DFT results

1. Ag₂CO₃ (disilver carbonate) in P2₁/m, (001)-oriented surface, 14.8-Å-thick slab: r2SCAN meta-GGA average distance from each atom to its closest neighbor 1.578 Å, z_max − z_min of the slab's atomic positions 13.79 Å, shortest interatomic distance 1.277 Å
2. PdAu in R-3m, (10-10) surface, 4.1 Å film: DFT (PBEsol) average distance from each atom to its closest neighbor 2.701 Å, z_max − z_min of the slab's atomic positions 2.673 Å, shortest interatomic distance 2.667 Å
3. Ga3AsBi2 in Imm2, (010) surface, 6.5 Å film: DFT (PBEsol) average distance from each atom to its closest neighbor 2.580 Å, z_max − z_min of the slab's atomic positions 4.882 Å, shortest interatomic distance 2.486 Å
4. BeGePAs in R3m, (112̄0)-oriented surface, 7.6-Å-thick slab: DFT (PBE) average distance from each atom to its closest neighbor 2.230 Å, z_max − z_min of the slab's atomic positions 6.349 Å, shortest interatomic distance 2.162 Å
5. W₃Mo₂ in C2/m, (110)-oriented surface, 4.2-Å-thick slab: DFT (PBEsol) average distance from each atom to its closest neighbor 2.467 Å, z_max − z_min of the slab's atomic positions 2.926 Å, shortest interatomic distance 2.427 Å
6. FeCoB in Fmmm, (110)-oriented surface, 3.5-Å-thick slab: DFT (PBEsol) average distance from each atom to its closest neighbor 1.958 Å, z_max − z_min of the slab's atomic positions 2.447 Å, shortest interatomic distance 1.829 Å
7. RuGe₂, (111)-oriented film, t ≈ 14 Å, outermost Ge atoms replaced with Si: DFT (PBEsol) average distance from each atom to its closest neighbor 2.484 Å, vertical distance between the top and bottom atoms 11.04 Å, nearest-neighbour distance from a substitution site to the rest of the slab 2.438 Å
8. NiCdSn₂, (101̄0)-oriented film, about 7 Å thick, orientation given in the ordered crystal's axes, with germanium in place of the outermost tin: DFT (PBEsol) average distance from each atom to its closest neighbor 2.490 Å, vertical distance between the top and bottom atoms 5.114 Å, nearest-neighbour distance from a substitution site to the rest of the slab 2.359 Å
9. GaIn₂PAs₂ in I4̄m2, (100)-oriented surface, 6.3-Å-thick slab: DFT (PBE) average distance from each atom to its closest neighbor 2.547 Å, z_max − z_min of the slab's atomic positions 4.771 Å, shortest interatomic distance 2.491 Å
10. NiCu4, (001) film, about 11 Å thick ({311} on the underlying cubic axes), with Fe for the outermost Cu: DFT (PBE) average distance from each atom to its closest neighbor 2.470 Å, vertical distance between the top and bottom atoms 9.469 Å, nearest-neighbour distance from a substitution site to the rest of the slab 2.414 Å
11. TaVC₂ in P4/mmm, (110)-oriented surface, 4.4-Å-thick slab: DFT (PBE) average distance from each atom to its closest neighbor 2.072 Å, z_max − z_min of the slab's atomic positions 2.210 Å, shortest interatomic distance 2.032 Å
12. WC-type niobium(III) nitride, (112̄0)-oriented surface, 8.8-Å-thick slab: DFT (PBEsol) average distance from each atom to its closest neighbor 2.143 Å, z_max − z_min of the slab's atomic positions 7.155 Å, shortest interatomic distance 2.046 Å
13. TiPt₃, (111)-oriented film, t ≈ 9 Å, outermost Pt atoms replaced with Ni: DFT (PBEsol) average distance from each atom to its closest neighbor 2.476 Å, vertical distance between the top and bottom atoms 6.339 Å, nearest-neighbour distance from a substitution site to the rest of the slab 2.385 Å
14. WVS₃Te in Pmn2₁, 2D slab, 2-layer-thick film: PBE+D3(BJ) average distance from each atom to its closest neighbor 2.421 Å, vertical distance between the top and bottom atoms 9.639 Å, average interlayer distance d 6.213 Å
15. Cs₂AgGaF₆ in Fm3̄m, (110)-oriented surface, 9.5-Å-thick slab: DFT (PBE) average distance from each atom to its closest neighbor 2.213 Å, z_max − z_min of the slab's atomic positions 8.818 Å, shortest interatomic distance 1.861 Å
16. LaYO₂I₂ in Imma, 2D slab, thickness 1 layer: PBE+D3(BJ) average distance from each atom to its closest neighbor 2.647 Å, vertical distance between the top and bottom atoms 6.161 Å, a 5.687 Å, unit-cell parameter b 5.700 Å
17. Ti₅C₂N₃ in C2/m, (100)-oriented surface, 8.7-Å-thick slab: DFT (PBE) average distance from each atom to its closest neighbor 2.012 Å, z_max − z_min of the slab's atomic positions 7.600 Å, shortest interatomic distance 1.925 Å
18. OsCoSb4 in P2/m, (110) surface, 5.6 Å film: DFT-LDA average distance from each atom to its closest neighbor 2.480 Å, z_max − z_min of the slab's atomic positions 3.288 Å, shortest interatomic distance 2.445 Å
19. HfTe₂ (hafnium(IV) telluride) in P3̄m1, 2D slab, 2-layer-thick film: PBE+D3(BJ) average distance from each atom to its closest neighbor 2.874 Å, vertical distance between the top and bottom atoms 10.21 Å, average interlayer distance d 6.610 Å
20. ZrWC2, (11-20) film, about 9 Å thick (on the ordered crystal's own axes), with Nb for the outermost W: DFT (PBEsol) average distance from each atom to its closest neighbor 2.155 Å, vertical distance between the top and bottom atoms 7.928 Å, nearest-neighbour distance from a substitution site to the rest of the slab 2.086 Å
21. YbBiSb in Amm2, (010)-oriented surface, 6.9-Å-thick slab: DFT (PBE) average distance from each atom to its closest neighbor 3.175 Å, z_max − z_min of the slab's atomic positions 4.976 Å, shortest interatomic distance 3.023 Å
22. TiMoN in I4₁md, (110)-oriented surface, 4.4-Å-thick slab: DFT (PBEsol) average distance from each atom to its closest neighbor 1.952 Å, z_max − z_min of the slab's atomic positions 2.966 Å, shortest interatomic distance 1.878 Å
23. Al₃As₂Sb in P3m1, (112̄0)-oriented surface, 10.3-Å-thick slab: DFT (PBEsol) average distance from each atom to its closest neighbor 2.481 Å, z_max − z_min of the slab's atomic positions 9.290 Å, shortest interatomic distance 2.423 Å
24. MgScSe2I in I-4m2, (100) surface, 6.4 Å film: DFT (PBEsol) average distance from each atom to its closest neighbor 2.611 Å, z_max − z_min of the slab's atomic positions 6.438 Å, shortest interatomic distance 2.428 Å